NbOsB (Pbam) by DFT (r2SCAN) => ħω_p 2.79 eV, v<sub>F</sub>,rms 3.33 ×10⁵ m/s, λ × ρ<sub>0</sub> 21.9 ×10⁻¹⁶ Ω m², minimum plasma energy ħω_p 1.66 eV, plasma frequency along the direction where it is highest 3.87 eV, product of resistivity and electron mean free path along the most favourable axis 11.4 ×10⁻¹⁶ Ω m²
Cu1 In1 Zr1 (Cmcm) by DFT (r2SCAN) => ħω_p 3.34 eV, v<sub>F</sub>,rms 4.05 ×10⁵ m/s, λ × ρ<sub>0</sub> 20.2 ×10⁻¹⁶ Ω m², minimum plasma energy ħω_p 2.90 eV, plasma frequency along the direction where it is highest 3.55 eV, product of resistivity and electron mean free path along the most favourable axis 16.9 ×10⁻¹⁶ Ω m²
Cu2 Mg1 Y2 (Immm) by DFT (r2SCAN) => ħω_p 4.35 eV, v<sub>F</sub>,rms 5.00 ×10⁵ m/s, λ × ρ<sub>0</sub> 13.9 ×10⁻¹⁶ Ω m², minimum plasma energy ħω_p 3.04 eV, plasma frequency along the direction where it is highest 4.98 eV, product of resistivity and electron mean free path along the most favourable axis 11.2 ×10⁻¹⁶ Ω m²
Os3 Si5 U2 (C2/c) by DFT (r2SCAN) => ħω_p 1.00 eV, v<sub>F</sub>,rms 1.13 ×10⁵ m/s, λ × ρ<sub>0</sub> 61.6 ×10⁻¹⁶ Ω m², minimum plasma energy ħω_p 0.79 eV, plasma frequency along the direction where it is highest 1.21 eV, product of resistivity and electron mean free path along the most favourable axis 43.1 ×10⁻¹⁶ Ω m²
Ni2 Pt8 Rh3 (P-1) by DFT (r2SCAN) => ħω_p 4.18 eV, v<sub>F</sub>,rms 2.80 ×10⁵ m/s, λ × ρ<sub>0</sub> 8.91 ×10⁻¹⁶ Ω m², minimum plasma energy ħω_p 3.82 eV, plasma frequency along the direction where it is highest 4.42 eV, product of resistivity and electron mean free path along the most favourable axis 8.02 ×10⁻¹⁶ Ω m²
Ga1 Nb1 Pt1 (P-6m2) by DFT (r2SCAN) => ħω_p 3.00 eV, v<sub>F</sub>,rms 3.02 ×10⁵ m/s, λ × ρ<sub>0</sub> 18.8 ×10⁻¹⁶ Ω m², minimum plasma energy ħω_p 2.97 eV, plasma frequency along the direction where it is highest 3.01 eV, product of resistivity and electron mean free path along the most favourable axis 17.5 ×10⁻¹⁶ Ω m²
Ga5 Sr3 (Cmcm) by DFT (r2SCAN) => ħω_p 2.64 eV, v<sub>F</sub>,rms 4.98 ×10⁵ m/s, λ × ρ<sub>0</sub> 36.2 ×10⁻¹⁶ Ω m², minimum plasma energy ħω_p 1.94 eV, plasma frequency along the direction where it is highest 3.50 eV, product of resistivity and electron mean free path along the most favourable axis 20.3 ×10⁻¹⁶ Ω m²
LaAl11 (I41/amd) by DFT (r2SCAN) => ħω_p 5.25 eV, v<sub>F</sub>,rms 6.54 ×10⁵ m/s, λ × ρ<sub>0</sub> 13.0 ×10⁻¹⁶ Ω m², minimum plasma energy ħω_p 4.95 eV, plasma frequency along the direction where it is highest 5.79 eV, product of resistivity and electron mean free path along the most favourable axis 10.9 ×10⁻¹⁶ Ω m²
Al6 Au1 La2 Si4 (R-3m) by DFT (r2SCAN) => ħω_p 3.76 eV, v<sub>F</sub>,rms 6.62 ×10⁵ m/s, λ × ρ<sub>0</sub> 23.8 ×10⁻¹⁶ Ω m², minimum plasma energy ħω_p 1.60 eV, plasma frequency along the direction where it is highest 4.47 eV, product of resistivity and electron mean free path along the most favourable axis 17.1 ×10⁻¹⁶ Ω m²
Tl2PuSnSe4 (P2/m) by r²SCAN+rVV10 => ħω_p 0.70 eV, v<sub>F</sub>,rms 1.23 ×10⁵ m/s, λ × ρ<sub>0</sub> 177 ×10⁻¹⁶ Ω m², minimum plasma energy ħω_p 0.48 eV, plasma frequency along the direction where it is highest 0.80 eV, product of resistivity and electron mean free path along the most favourable axis 151 ×10⁻¹⁶ Ω m²
La6 N1 P2 Se3 (C2/m) by r²SCAN+rVV10 => ħω_p 3.45 eV, v<sub>F</sub>,rms 5.48 ×10⁵ m/s, λ × ρ<sub>0</sub> 23.5 ×10⁻¹⁶ Ω m², minimum plasma energy ħω_p 3.04 eV, plasma frequency along the direction where it is highest 3.68 eV, product of resistivity and electron mean free path along the most favourable axis 21.3 ×10⁻¹⁶ Ω m²
Cd2 Dy1 (P6/mmm) by DFT (r2SCAN) => ħω_p 5.44 eV, v<sub>F</sub>,rms 6.53 ×10⁵ m/s, λ × ρ<sub>0</sub> 11.6 ×10⁻¹⁶ Ω m², minimum plasma energy ħω_p 4.83 eV, plasma frequency along the direction where it is highest 6.49 eV, product of resistivity and electron mean free path along the most favourable axis 7.89 ×10⁻¹⁶ Ω m²
Ag1 Ca1 Si3 Sr1 (Fmmm) by DFT (r2SCAN) => ħω_p 1.81 eV, v<sub>F</sub>,rms 5.04 ×10⁵ m/s, λ × ρ<sub>0</sub> 76.9 ×10⁻¹⁶ Ω m², minimum plasma energy ħω_p 1.42 eV, plasma frequency along the direction where it is highest 2.10 eV, product of resistivity and electron mean free path along the most favourable axis 59.0 ×10⁻¹⁶ Ω m²
TiRhIrIn (I-4m2) by DFT (r2SCAN) => ħω_p 4.61 eV, v<sub>F</sub>,rms 6.75 ×10⁵ m/s, λ × ρ<sub>0</sub> 15.8 ×10⁻¹⁶ Ω m², minimum plasma energy ħω_p 1.87 eV, plasma frequency along the direction where it is highest 7.53 eV, product of resistivity and electron mean free path along the most favourable axis 5.97 ×10⁻¹⁶ Ω m²
Au1 Nb5 Rh6 (Immm) by DFT (r2SCAN) => ħω_p 3.24 eV, v<sub>F</sub>,rms 3.05 ×10⁵ m/s, λ × ρ<sub>0</sub> 16.2 ×10⁻¹⁶ Ω m², minimum plasma energy ħω_p 2.59 eV, plasma frequency along the direction where it is highest 3.90 eV, product of resistivity and electron mean free path along the most favourable axis 11.9 ×10⁻¹⁶ Ω m²
Sc4AuAlC2 (P-6m2) by DFT (r2SCAN) => ħω_p 3.24 eV, v<sub>F</sub>,rms 3.87 ×10⁵ m/s, λ × ρ<sub>0</sub> 22.0 ×10⁻¹⁶ Ω m², minimum plasma energy ħω_p 1.03 eV, plasma frequency along the direction where it is highest 3.90 eV, product of resistivity and electron mean free path along the most favourable axis 15.7 ×10⁻¹⁶ Ω m²
Cu1 Sb1 Sn1 Te3 (P2<sub>1</sub>/m) by r²SCAN+rVV10 => ħω_p 2.58 eV, v<sub>F</sub>,rms 5.41 ×10⁵ m/s, λ × ρ<sub>0</sub> 44.6 ×10⁻¹⁶ Ω m², minimum plasma energy ħω_p 0.73 eV, plasma frequency along the direction where it is highest 3.16 eV, product of resistivity and electron mean free path along the most favourable axis 28.5 ×10⁻¹⁶ Ω m²
Al1 Ga2 Ti6 (P-62m) by DFT (r2SCAN) => ħω_p 2.35 eV, v<sub>F</sub>,rms 2.12 ×10⁵ m/s, λ × ρ<sub>0</sub> 20.0 ×10⁻¹⁶ Ω m², minimum plasma energy ħω_p 1.47 eV, plasma frequency along the direction where it is highest 3.50 eV, product of resistivity and electron mean free path along the most favourable axis 9.69 ×10⁻¹⁶ Ω m²
Au1 Co2 Se12 Ta4 (C2/m) by r²SCAN+rVV10 => ħω_p 1.84 eV, v<sub>F</sub>,rms 3.55 ×10⁵ m/s, λ × ρ<sub>0</sub> 55.4 ×10⁻¹⁶ Ω m², minimum plasma energy ħω_p 0.83 eV, plasma frequency along the direction where it is highest 2.89 eV, product of resistivity and electron mean free path along the most favourable axis 24.9 ×10⁻¹⁶ Ω m²
Sr3Ag8Zn3 (C2/m) by DFT (r2SCAN) => ħω_p 4.30 eV, v<sub>F</sub>,rms 6.48 ×10⁵ m/s, λ × ρ<sub>0</sub> 18.3 ×10⁻¹⁶ Ω m², minimum plasma energy ħω_p 3.71 eV, plasma frequency along the direction where it is highest 5.11 eV, product of resistivity and electron mean free path along the most favourable axis 13.2 ×10⁻¹⁶ Ω m²
Al1 Ir2 Sc4 (R-3m) by DFT (r2SCAN) => ħω_p 3.06 eV, v<sub>F</sub>,rms 3.62 ×10⁵ m/s, λ × ρ<sub>0</sub> 19.3 ×10⁻¹⁶ Ω m², minimum plasma energy ħω_p 3.03 eV, plasma frequency along the direction where it is highest 3.13 eV, product of resistivity and electron mean free path along the most favourable axis 18.2 ×10⁻¹⁶ Ω m²
Mg1 Pd2 Sn2 (Pmmn) by DFT (r2SCAN) => ħω_p 5.41 eV, v<sub>F</sub>,rms 8.78 ×10⁵ m/s, λ × ρ<sub>0</sub> 15.4 ×10⁻¹⁶ Ω m², minimum plasma energy ħω_p 3.79 eV, plasma frequency along the direction where it is highest 6.15 eV, product of resistivity and electron mean free path along the most favourable axis 12.2 ×10⁻¹⁶ Ω m²
BaPdCuSi (R3m) by DFT (r2SCAN) => ħω_p 5.03 eV, v<sub>F</sub>,rms 7.43 ×10⁵ m/s, λ × ρ<sub>0</sub> 16.0 ×10⁻¹⁶ Ω m², minimum plasma energy ħω_p 1.34 eV, plasma frequency along the direction where it is highest 6.08 eV, product of resistivity and electron mean free path along the most favourable axis 11.1 ×10⁻¹⁶ Ω m²
Y2Pd4CuP3 (P-4m2) by DFT (r2SCAN) => ħω_p 3.80 eV, v<sub>F</sub>,rms 5.03 ×10⁵ m/s, λ × ρ<sub>0</sub> 18.3 ×10⁻¹⁶ Ω m², minimum plasma energy ħω_p 2.66 eV, plasma frequency along the direction where it is highest 4.26 eV, product of resistivity and electron mean free path along the most favourable axis 14.4 ×10⁻¹⁶ Ω m²
Ga1 Pd1 Zr4 (I422) by DFT (r2SCAN) => ħω_p 2.67 eV, v<sub>F</sub>,rms 2.27 ×10⁵ m/s, λ × ρ<sub>0</sub> 18.3 ×10⁻¹⁶ Ω m², minimum plasma energy ħω_p 2.06 eV, plasma frequency along the direction where it is highest 3.59 eV, product of resistivity and electron mean free path along the most favourable axis 11.9 ×10⁻¹⁶ Ω m²
Ni2 Si3 Y3 (Cmcm) by DFT (r2SCAN) => ħω_p 2.58 eV, v<sub>F</sub>,rms 3.84 ×10⁵ m/s, λ × ρ<sub>0</sub> 29.9 ×10⁻¹⁶ Ω m², minimum plasma energy ħω_p 2.01 eV, plasma frequency along the direction where it is highest 3.05 eV, product of resistivity and electron mean free path along the most favourable axis 23.2 ×10⁻¹⁶ Ω m²
Ag5 Ge1 Te6 (C2/m) by r²SCAN+rVV10 => ħω_p 4.17 eV, v<sub>F</sub>,rms 5.77 ×10⁵ m/s, λ × ρ<sub>0</sub> 17.4 ×10⁻¹⁶ Ω m², minimum plasma energy ħω_p 4.02 eV, plasma frequency along the direction where it is highest 4.41 eV, product of resistivity and electron mean free path along the most favourable axis 15.9 ×10⁻¹⁶ Ω m²
AlSnSe2 (I4/mcm) by r²SCAN+rVV10 => ħω_p 3.61 eV, v<sub>F</sub>,rms 6.66 ×10⁵ m/s, λ × ρ<sub>0</sub> 29.1 ×10⁻¹⁶ Ω m², minimum plasma energy ħω_p 2.34 eV, plasma frequency along the direction where it is highest 5.31 eV, product of resistivity and electron mean free path along the most favourable axis 17.2 ×10⁻¹⁶ Ω m²
Ag1 Ba4 Bi1 (C2/c) by DFT (r2SCAN) => ħω_p 1.37 eV, v<sub>F</sub>,rms 2.26 ×10⁵ m/s, λ × ρ<sub>0</sub> 63.9 ×10⁻¹⁶ Ω m², minimum plasma energy ħω_p 0.96 eV, plasma frequency along the direction where it is highest 1.65 eV, product of resistivity and electron mean free path along the most favourable axis 47.7 ×10⁻¹⁶ Ω m²
Cu2 La8 Ni1 (C2/m) by DFT (r2SCAN) => ħω_p 2.41 eV, v<sub>F</sub>,rms 2.77 ×10⁵ m/s, λ × ρ<sub>0</sub> 25.2 ×10⁻¹⁶ Ω m², minimum plasma energy ħω_p 1.83 eV, plasma frequency along the direction where it is highest 2.78 eV, product of resistivity and electron mean free path along the most favourable axis 19.3 ×10⁻¹⁶ Ω m²
Ba2 Ga16 Pt9 (Immm) by DFT (r2SCAN) => ħω_p 4.18 eV, v<sub>F</sub>,rms 5.82 ×10⁵ m/s, λ × ρ<sub>0</sub> 17.8 ×10⁻¹⁶ Ω m², minimum plasma energy ħω_p 2.58 eV, plasma frequency along the direction where it is highest 6.15 eV, product of resistivity and electron mean free path along the most favourable axis 8.92 ×10⁻¹⁶ Ω m²
Ba1 La2 Te3 (Immm) by r²SCAN+rVV10 => ħω_p 3.86 eV, v<sub>F</sub>,rms 6.39 ×10⁵ m/s, λ × ρ<sub>0</sub> 21.6 ×10⁻¹⁶ Ω m², minimum plasma energy ħω_p 3.51 eV, plasma frequency along the direction where it is highest 4.08 eV, product of resistivity and electron mean free path along the most favourable axis 18.8 ×10⁻¹⁶ Ω m²